## LaPdGeN (P4/nmm)
DFT (PBEsol) results
B0: 132 GPa

## Pt2PdGe4 (R-3m)
GAM results
average DOS within approximately ±0.2 eV of the Fermi level: 0.350 states/eV per atom

## Mg₄IrCu₃ (P4/mmm), neutral Mg-on-Cu antisite (site 3 of 3), 32-atom supercell, referenced to the pure elements
vdW-DF-cx results
remark: doubtful: it includes the strain energy of another functional's geometry
defect formation enthalpy ΔHf: 0.79 eV

## Mg2YIn3 (Cmmm), (100) surface, 4.5 Å film
DFT (PBEsol) results
surface formation energy: 0.90 J/m^2

## DyVO4 (I41/a)
SCAN+rVV10 results
maximum local spin moment: 4.908 Bohr magnetons
observed: DyVO4 (I41/amd): ordered moment 9 μB (for Dy, 1.85 K)

## PbSnSSe (R-3m)
r2SCAN meta-GGA results
a-axis lattice constant: 4.240 Å
c-axis lattice parameter: 41.55 Å
crystal density: 6.730 g/cm^3
⟨dNN⟩: 2.973 Å
minimum interatomic distance: 2.928 Å

## B2 ScPt (Pm-3m), (110) surface, 6.9 Å film
HSE06 hybrid DFT results
calculated bandgap energy: 0.00 eV
observed: bulk ScPt (CsCl type, Pm-3m): band gap 0 eV (a metal, no gap)

## AlB2-type titanium diboride (P6/mmm), Cl atom occupying a B lattice site, 1 out of 16
r2SCAN meta-GGA results
ΔE_sub: 8.70 eV

## Hf5ZrO2 (C2)
MACE-MPA-0 (machine-learned potential) results
polycrystalline shear modulus in the Voigt-Reuss-Hill approximation: 69.87 GPa
VRH Young's modulus: 185.2 GPa
maximum zone-centre vibrational frequency of the computational cell: 388.8 cm^-1
enthalpy of mixing ΔH_mix from the P6322 end members Zr₃O and Hf₃O: -0.091 meV per atom
Poisson's ratio (Voigt–Reuss–Hill average): 0.325
vL (polycrystal): 4.713 km s⁻¹

## CoNiCu₂ (C2/m)
r2SCAN meta-GGA results
average distance d_avg from Ni to the 12 nearest atoms: 2.513 Å
average distance d_avg from Co to the 12 nearest atoms: 2.508 Å

## In3BiS2SeTe3 (Imm2)
DFT (PBEsol) results
remark: doubtful: the cell and its end members may not have kept one structure
enthalpy of mixing ΔH_mix from the Imm2 end members In₄S₂SeTe₃ and Bi₄S₂SeTe₃: -0.475 meV per atom

## SrPd₄In₆(1 0 0) (I4̄2m), 10.5 Å thick film
mBEEF results
calculated bandgap energy: 0.00 eV